{"compound": "OH-terminated m-HfO2(-111) (terminal OH: 2.3 nm⁻², bridging OH: 2.3 nm⁻²)", "system": "surface O atom (bonded to 3 Hf, and to Hf of the adsorbate; 1.3 Å below the adsorbate-free surface's top heavy atom) beside the adsorbed product of the step O-Hf(OtBu)3* + H2O → O-Hf(OH)(OtBu)2* + tBuOH (earlier: Hf(OtBu)4 binds at O-H and loses OtBu as tBuOH), adsorbate coverage of 0.76 per nm²", "method": "PBEsol ΔSCF on r²SCAN+rVV10 geometries", "remark": "its lab check passed, but had no case like this; the product may have lower forms", "O 1s binding energy (referenced to the vacuum level of the adsorbate-free surface, calibrated to one measured line) [eV]": 535.45, "O 1s relative binding energy (substrate line set to zero) [eV]": 0.11}
{"compound": "(101) surface of α-cristobalite SiO2 with a single-silanol density of 4.9 nm⁻²", "system": "surface O atom (bonded to Si, and to Ga of the adsorbate; 0.3 Å below the adsorbate-free surface's top heavy atom) beside the adsorbed product of the step O-Ga(NMe2)2* + H → O-Ga(NMe2)(NMeCH2)* + H2 (earlier: Ga(NMe2)3 monomer binds at O-H and loses NMe2 as HNMe2), adsorbate coverage of 0.61 per nm²", "method": "PBEsol ΔSCF on r²SCAN+rVV10 geometries", "remark": "its lab check passed, but had no case like this; the product may have lower forms", "O 1s binding energy (referenced to the vacuum level of the adsorbate-free surface, calibrated to one measured line) [eV]": 536.90, "O 1s relative binding energy (substrate line set to zero) [eV]": -1.04}